First-principles data

1. NbTa3C3 in R3m, phosphorus incorporated on the carbon sublattice (site 2 of 3), 1 in every 12 substituted: DFT-PBEsol density of states within about 0.4 eV of the Fermi level 0.380 states/eV per atom
2. antimony(III) sulfide (Sb2S3), tin incorporated on the antimony sublattice (3-fold site) in a sheet, 1 in every 12 substituted: MACE-MPA-0 (machine-learned potential) substitution energy -0.1 eV
3. Pt2Mo-type Ni2V: revPBE density of states within about 0.2 eV of the Fermi level 0.854 states/eV per atom, mean Fermi velocity 3.485 10⁵ m/s
4. (100) orthorhombic nickel monogermanide surface in Pnma, t_film = 7.9 Å: WC density of states within about 0.2 eV of the Fermi level 0.548 states/eV per atom